compound & case & functional & remark & log10 of the rate of crossing the barrier in s⁻¹ (from the gas at 1 Torr, per free site, 150 °C) & log10 of the rate of crossing the barrier in s⁻¹ (from the gas at 1 Torr, per free site, 250 °C) & log10 of the rate of crossing the barrier in s⁻¹ (from the gas at 1 Torr, per free site, 350 °C) & log10 of the rate constant of crossing the barrier in s⁻¹ (from the adsorbed state, 150 °C) & log10 of the rate constant of crossing the barrier in s⁻¹ (from the adsorbed state, 250 °C) & log10 of the rate constant of crossing the barrier in s⁻¹ (from the adsorbed state, 350 °C) \\
\hline
non-crystalline SiO$_2$ with 4.1 F atoms per square nanometre & ligand transfer F* + In(CH3)3 → CH3* + InF(CH3)2, which hands CH3 to a top Si atom (originally bonded to 3 O and 1 F), lateral cell area of 1.45 nm² & transition-state theory on HSE06-D3(BJ)//r2SCAN+rVV10 & r2SCAN+rVV10 missed its lab check on barriers; one patch of a glass that a learned potential made; the surface is metastable, as it has a lower form & -9.7 & -7.9 & -6.7 & -5.9 & -2.7 & -0.5 \\